DFT results

1. MoSi₂ (I4/mmm), Nb substituting for Mo at the (110) stacking fault, with a shift of 1/4[1-11]: r2SCAN meta-GGA (remark: not checked against measurements) ΔE_seg (site adjacent to the fault plane, nearest position, negative = segregation favored) -0.005 eV, minimum segregation energy among sites near the fault, negative if attractive -0.089 eV
2. interstitial O in amorphous In-Ga-Zn oxide (In:Ga:Zn = 2:1:3), at a site where it rests at charge 0 as a peroxide ion, with O bonded to Zn at 1.95 Å, Zn at 2.13 Å, In at 2.24 Å, and O bonded to Zn at 2.02 Å, Ga at 2.16 Å, Zn at 2.47 Å: HSE06 hybrid DFT (remark: a learned potential made the glass; not checked against measurements, and a related check on crystals missed; a single hole may be bound too weakly; one site in one model; includes a lasting rearrangement of the glass; a lower form of another sort isn't counted) effective two-electron correlation energy (U_eff) -1.31 eV
3. hydroxylated cubic bixbyite In₂O₃(111) with 3.4 bridging OH groups per nm², reaction OH* + aniline → NHPh* + H2O (surface group's replacement), 1.78 nm² cell: r2SCAN+rVV10 ZPE correction to the activation barrier, relative to the adsorbed state -0.12 eV, ZPE(TS) − ZPE(separated reactants) -0.08 eV, zero-point energy correction to the adsorption energy before reaction 0.04 eV
4. single Ir adatom at an In-substituted B-type step of Ir(111), with every second edge atom replaced by In: RPBE (remark: the same calculation in r2SCAN+rVV10 missed its lab check on barriers; the adatom is metastable, as it's lower once it enters or rearranges the surface; the added element's arrangement is assumed) upper-terrace surface diffusion activation energy, hop mechanism 0.361 eV, step-edge diffusion barrier (hopping along the step's foot) 0.725 eV, activation energy for hopping down over the step edge, starting at the upper edge 0.870 eV, ΔEES for the hopping mechanism, ETS(descent) − ETS(terrace) 0.374 eV, step-descent barrier by exchange, from the upper step edge 0.332 eV, Schwoebel barrier for exchange at the step edge (descent saddle less terrace saddle) -0.164 eV
5. gaseous CH2FBr⁺, doublet, cation of: bromofluoromethane: ωB97X-D3(BJ) Hirshfeld spin population on the F atom 0.00, Hirshfeld spin population on the Br atom 0.92
6. Ti₂N (P4₂/mnm), Mo_{Ti}: r2SCAN meta-GGA Mo site moment, m(Mo) 0.0 Bohr magnetons, relaxation volume ΔV_rel -0.5 Å³, nearest Mo–N separation 2.07 Å
7. Ga diffusion along the Σ9 (221)[1-10] symmetric tilt grain boundary in fcc Al: r2SCAN meta-GGA (remark: this method missed its lab check) activation energy for diffusion along [1-10] (including any defect formation energy) 0.82 eV, activation energy for diffusion along [11-4] (including any defect formation energy) 0.91 eV, activation energy difference relative to bulk diffusion, along the easiest direction -0.59 eV, Qgb,min − Q_bulk + E_seg -0.81 eV
8. hydrogenated amorphous silicon nitride (SiN:H) with 20% H (modelled as Si44N62H26), reaction Si-H + NH3 → Si-NH2 + H2 of one molecule with one Si-H bond, at one 1.48 Å bond picked as typical, with the attacked Si bonded to H at 1.48, N at 1.71, N at 1.75 and N at 1.75 Å, and the leaving H to 1 Si: PBE0-D3(BJ) on r2SCAN+rVV10 geometries (remark: not checked against measurements; the glass is a bond-switching model) energy of the pre-reaction complex relative to the gas-phase molecule and the bare glass -0.19 eV
9. step in which adsorbed CH₂CH and adsorbed O react to give adsorbed C₂H₂ and adsorbed OH on Ru(10-15): harmonic transition-state theory on optB88-vdW//rev-vdW-DF2 (remark: the same calculation in rev-vdW-DF2 missed its lab check on barriers) 200 °C forward rate constant per site at unit coverages, log10(k/s⁻¹) -0.6, 300 °C forward rate constant per site at unit coverages, log10(k/s⁻¹) 1.8, 400 °C forward rate constant per site at unit coverages, log10(k/s⁻¹) 3.6, log10(k_rev/s⁻¹) at 300 °C, per site at unit coverages -0.4
10. gas-phase ionizing electron–Al(CF₃)Cl₂ collision yielding Cl + Al(CF₃)Cl⁺ + 2e with the ion in a rearranged structure: ωB97M-V//ωB97X-D3(BJ) (remark: not checked against measurements) 0 K thermochemical limit for the reaction 11.40 eV
11. HBr adsorbed on Co(0001) bearing a monolayer H overlayer in fcc hollows, coverage 1.19 per nm², intact: vdW-DF2 (remark: not checked against measurements) E_ads (negative for stable adsorption) -0.17 eV
12. SiO₂-covered 4H-SiC(11-20), C atom (bonded to 4 Si at 1.75 to 1.93 Å; 1.7 Å from the defect's centre; 2.3 Å into the 4H-SiC from the interface) at a Si dangling bond (backed by three C) (charge +1; 1.1 Å into the 4H-SiC from the interface) in a stack: PBEsol ΔSCF on HSE06 geometries (remark: atoms' shifts narrowly missed their lab check; one small model of the interface) C 1s XPS chemical shift from the mean binding energy in the defect-free 4H-SiC interior 0.88 eV, ΔE_init(C 1s) relative to the mean binding energy inside defect-free 4H-SiC 0.83 eV, C 1s final-state shift with respect to the mean line in the interior of pristine 4H-SiC 0.05 eV
13. gas-phase reaction CH3CH2SH + cyclo[OSiH2OSiH2] → CH3CH2SSiH2OSiH2OH, second reactant: a molecular model of a siloxane ring of two Si; surface modeled: silica: transition-state theory with Eckart tunneling on PW6B95-D3(BJ)//ωB97X-D3(BJ) (remark: not checked against measurements) log10 k at 100 °C (high-pressure limit, k in cm³ molecule⁻¹ s⁻¹) -25.3, log10 k at 200 °C (high-pressure limit, k in cm³ molecule⁻¹ s⁻¹) -23.1, log10 k at 300 °C (high-pressure limit, k in cm³ molecule⁻¹ s⁻¹) -21.6, log10 k at 400 °C (high-pressure limit, k in cm³ molecule⁻¹ s⁻¹) -20.5
14. rutile TiO2 with 2 Y for Ti and 2 interstitial Li in 8 formula units, lowest arrangement found, stress-free, space group Ima2, the ideal rutile cell's axes a ≤ b, single domain at 0 K and fixed strain: DFT (PBEsol) (remark: the same calculation in r2SCAN+rVV10 missed its lab check; functionals disagree on how polar it is; the cell is polar, so this may be a frozen ferroelectric's response; undoped rutile TiO2 comes out much too soft) c-axis large-signal dielectric constant κ for a ±1 MV/cm field swing 51.2, induced polarization P_ind at E = 1 MV/cm (along c, stiffer polarity) 4.12 μC/cm2, capacitive energy density on charging to 1 MV/cm along +c or −c, whichever is dielectrically stiffer 2.02 J/cm³, induced polarization at 1 MV/cm in the softer direction along the c axis 4.76 μC/cm2, ESD at 1 MV/cm (along c, softer polarity) 2.46 J/cm³
15. fluorinated β-Ga₂O₃(010) with 11.6 F/nm², reaction Ga* + F* + HBr(g) → GaBr* + HF(g) at a top Ga atom (originally bonded to 3 F and 2 O), 1.37 nm² cell: RPBE//r2SCAN+rVV10 (remark: not checked against measurements; the surface is metastable, as it has a lower form) ligand-uptake reaction energy -0.39 eV
16. α-quartz SiO₂ (P3₂21), Feᵢ, charge +2, spin 2, about C1 symmetry, nucleus: Fe with 5 O at 2.00 to 2.31 Å, part of the defect and with the most spin: r2SCAN on HSE06 geometries site spin magnetisation (Voronoi-cell integration) 3.689 electrons
17. layered hexagonal AlN doped with 8.33 cat% La, held flat, clamped to the wurtzite phase's (0001) plane at +1% biaxial strain, one quasi-random Al44La4N48 cell: r2SCAN+rVV10 average effective coordination number of Al 3.6, mean bond distance of Al to its bonded neighbours 1.851 Å, average effective coordination number of La 4.2, mean bond distance of La to its bonded neighbours 2.274 Å, average effective coordination number of N 3.3, mean bond distance of N to its bonded neighbours 1.850 Å
18. gas-phase dissociative ionization e⁻ + InMe(iPr) → InMe + iPr⁺ + 2 e⁻: ωB97M-V//ωB97X-D3(BJ) (remark: not checked against measurements) 0 K thermochemical limit for the reaction 7.95 eV
19. LiTaO₃ (R3c), LiNbO3-type structure, in tension along [2-1-13], other stresses relaxed: r2SCAN meta-GGA true tensile stress at 1% strain 2.38 GPa, true tensile stress at 2.5% strain 5.79 GPa, true tensile stress at 5% strain 10.4 GPa, true tensile stress at 7.5% strain 13.3 GPa, true tensile stress at 8.8% strain 13.7 GPa, true tensile stress at 10% strain 13.3 GPa
20. the gas-phase reaction Zr(N(CH3)2)4 → Zr(CH3NCH2)(N(CH3)2)2 + HN(CH3)2: transition-state theory on ωB97M-V//PBE0-D3(BJ) with Lindemann falloff (remark: this method missed its lab check on main-group rates; the saddle lies below the separated products) log10 of an upper bound on the rate constant in s⁻¹ at 300 °C, in 100 Pa of N₂ -2.4
21. non-crystalline Ta₅₀N₃₂O₁₈, without spin, neighbours within 0.45 Å of the summed covalent radii: r2SCAN meta-GGA (remark: a learned potential made the glass) mean number of Ta nearest neighbours per N atom 4.98, mean number of Ta nearest neighbours per O atom 3.62, mean number of N nearest neighbours per Ta atom 3.20, mean number of O nearest neighbours per Ta atom 1.29, average Ta–Ta coordination number 10.62
22. wurtzite AlN doped with Si (6.25% of cation sites), charge-compensated by cation vacancies (2.08% of cation sites), (0001) film at +3% biaxial strain, one quasi-random Al44Si3N48 cell, single domain: r2SCAN+rVV10 (remark: not checked against measurements) elastic stiffness constant C11 342 GPa, elastic stiffness constant C12 94 GPa, elastic stiffness constant C13 101 GPa, elastic stiffness constant C33 285 GPa, elastic stiffness constant C44 128 GPa
23. metal-ferroelectric-metal stack of (001)-oriented P4mm PbTiO₃ and Ir(001) electrodes at zero bias, 17 cation planes thick, ending in TiO2, fcc Ir strained to fit the film, abrupt single-domain model: spin-polarized r2SCAN+rVV10 on geometries relaxed without spin (remark: the same calculation in r2SCAN+rVV10 missed its lab check; carriers spilled into the film in r2SCAN+rVV10, so barriers and fields reflect a pinned band edge, not the interface; includes any change in the interface's bonding) ΔφBn on switching P from pointing toward the electrode to pointing away from it 0.88 eV
24. amorphous indium gallium zinc oxide with an atomic ratio of In:Ga:Zn = 5:1:3, In atom (neighbours O at 2.06, 2.09, 2.12, 2.19 and 2.32 Å; nearest metal In at 3.06 Å; 2.27 Å from the defect) at an O vacancy (charge +2; the missing O was bonded to 3 In; nearest metals In at 2.3 Å, In at 2.6 Å, In at 2.6 Å, Zn at 2.9 Å and In at 2.9 Å): HSE06 ΔSCF on r2SCAN geometries (remark: not checked against measurements; a learned potential made the glass; without the cell's charged background, about 0.2 eV higher per unit of positive charge) In 3d binding energy relative to the average for indium in the defect-free film 0.20 eV